{"formula": "Y2NiMnO6", "sg": "P-6m2", "xc": "DFT (r2SCAN)", "remark": "doubtful: it includes the strain energy of another functional's geometry", "formation energy from the elements [eV per atom]": -2.73}
{"formula": "Y2O3", "sg": "No. 56", "xc": "DFT (r2SCAN)", "formation energy from the elements [eV per atom]": -3.76, "experiment": "Y2O3 (C): formation enthalpy = -1905.3 kJ/mol (298 K)"}
{"formula": "In2GaAlN4", "sg": "P3m1", "xc": "PET-OMat-S (machine-learned potential)", "formation energy from the elements [eV per atom]": -0.38}
{"formula": "CsCl-type TiAl", "xc": "DFT (LDA)", "formation energy from the elements [eV per atom]": -0.29, "experiment": "TiAl (P4/mmm): formation enthalpy = -0.3773 eV/atom (298 K)"}